Computed values

DFT-LDA gives the (100) face of Sn3Mg4 in Immm, #71 (8.1 Å film) (remark: doubtful: it includes the strain energy of another functional's geometry) an E_surf of 0.73 J m-2.
DFT-LDA predicts that the (11-20) face of ordered Hg0.4Zn0.6Se0.4Te0.6 in R3m, #160 (6.5 Å film) (remark: doubtful: it includes the strain energy of another functional's geometry) has an E_surf of 0.37 J m-2.
GGA-PBEsol gives the (10-10) face of ZnPt2Sc in P63/mmc, #194 (11.1 Å film) an E_surf of 2.06 J m-2.
SevenNet-l3i5+D3(BJ) (machine-learned potential) gives the (001) face of MgCa2O3 in Immm, #71 (19.5 Å film) an E_surf of 1.72 J m-2.
r²SCAN predicts that the (11-20) face of Cr4GeC2As in P-6m2, #187 (7.3 Å film) (remark: doubtful: it includes the strain energy of another functional's geometry) has an E_surf of 1.75 J m-2.
r²SCAN+SOC predicts that the (110) face of InPdBa in P213, #198 (10.1 Å film) has an E_surf of 0.62 J m-2.
GGA-PBEsol gives the (010) face of Al5Ni2La in Immm, #71 (7.0 Å film) an E_surf of 1.73 J m-2.
HSE gives the (110) face of CuMo in P4/mmm, #123 (9.1 Å film) (remark: doubtful: it includes the strain energy of another functional's geometry) an E_surf of 2.45 J m-2.
GGA-PBEsol gives the (11-20) face of AuMgP in P3m1, #156 (4.1 Å film) an E_surf of 0.63 J m-2.
r²SCAN gives the (010) surface of K2TlBr3 in Immm (16.3 Å film) an E_surf of 0.12 J m-2.
DFT-LDA gives the (010) face of Ti2Se3 in P21/m, #11 (8.8 Å film) (remark: doubtful: it includes the strain energy of another functional's geometry) an E_surf of 0.89 J m-2.
GGA-PBEsol gives the (100) face of SnCu3Pt4 in I4/mmm, #139 (6.0 Å film) an E_surf of 1.90 J m-2.
rev-vdW-DF2 gives the (001) surface of BaSrGe3 in Cmcm (4.2 Å film) (remark: doubtful: it includes the strain energy of another functional's geometry) an E_surf of 0.67 J m-2.
MS0 gives the (110) surface of WNi2Cu in P4/mmm (5.6 Å film) (remark: doubtful: it includes the strain energy of another functional's geometry) an E_surf of 2.70 J m-2.
GGA-PBEsol gives the (110) face of Hf3Mg5 in P4/mmm, #123 (6.6 Å film) an E_surf of 1.25 J m-2.
HISS gives the (311) face of MoO2 in Fm-3m, #225 (8.9 Å film) (remark: doubtful: it includes the strain energy of another functional's geometry) an E_surf of 2.37 J m-2.
BEEF-vdW gives the (001) face of La3PAs2 in Immm, #71 (12.9 Å film) an E_surf of 1.11 J m-2.
r²SCAN+D3(BJ) gives the (11-20) face of Zr4GeC2S in P-6m2, #187 (6.7 Å film) (remark: doubtful: it includes the strain energy of another functional's geometry) an E_surf of 2.44 J m-2.
GGA-PBEsol gives the (0001) face of AuNi3Sb8 in R-3, #148 (7.3 Å film) an E_surf of 1.18 J m-2.
HSE gives the (11-20) face of ordered Rb0.5K2.5P in P3m1, #156 (5.7 Å film) an E_surf of 0.16 J m-2.
r²SCAN predicts that the (11-20) face of ZnHf2C in R-3m, #166 (6.5 Å film) has an E_surf of 2.41 J m-2.
optB88-vdW predicts that the (0001) surface of Mg4Zn3 in P63/m (9.2 Å film) (remark: doubtful: it includes the strain energy of another functional's geometry) has an E_surf of 0.81 J m-2.
r²SCAN+D3(BJ) gives the (100) surface of K2NiF4-type Ca2SiO4 in I4/mmm (8.9 Å film) an E_surf of 1.63 J m-2.
SevenNet-l3i5 (machine-learned potential) gives the (010) face of VAu2BaSe4 in I222, #23 (7.8 Å film) an E_surf of 0.03 J m-2.
GGA-PBEsol predicts that the (10-10) face of InAuLu in P-62m, #189 (6.7 Å film) has an E_surf of 1.44 J m-2.
PBEsol+SOC gives the (001) surface of Mn2Ge in I4/mmm (12.3 Å film) an E_surf of 1.08 J m-2.
GGA-PBEsol predicts that the (11-20) face of HfNbCSn in P-3m1, #164 (6.5 Å film) has an E_surf of 2.32 J m-2.
r²SCAN gives the (001) face of V2TaGe6 in C222, #21 (6.6 Å film) an E_surf of 1.47 J m-2.
GGA-PBEsol predicts that the (010) face of GaCuZr in Pnma, #62 (8.3 Å film) has an E_surf of 2.01 J m-2.
GGA-PBEsol predicts that the (11-20) surface of alpha-MoB2 in P6/mmm (6.0 Å film) has an E_surf of 2.48 J m-2.
GGA-PBEsol predicts that the (110) surface of VTaNbC3 in I4mm (8.7 Å film) has an E_surf of 1.64 J m-2.
r²SCAN predicts that the (110) surface of CoAgCu4 in P4mm (3.7 Å film) has an E_surf of 1.56 J m-2.